compound, symmetry, system, theory, remark, formation energy [eV]
Pd₄Ag₃Te, "I4/mmm, No. 139", "neutral vacancy on the Ag sublattice (V_Ag) (14-fold site), 32-atom simulation cell, with respect to the elemental phases", DFT (PBEsol), -, 1.2
InGa₆Sb₇, "P1, No. 1", "neutral vacancy on the Ga sublattice (V_Ga) (site 1 of 6), 28-atom simulation cell, with respect to the elemental phases", r²SCAN+D4, doubtful, 2.3
Ga₇AlN₆P₂, "Cm, No. 8", "neutral vacancy on the N sublattice (V_N) (site 2 of 6), 32-atom simulation cell, with respect to the elemental phases", r²SCAN+SOC, doubtful: it includes the strain energy of another functional's geometry, 4.4
NiCu₂Al, "Cm, No. 8", "neutral vacancy on the Al sublattice (V_Al), 36-atom simulation cell, with respect to the elemental phases", PET-OMat-S (machine-learned potential), -, 1.0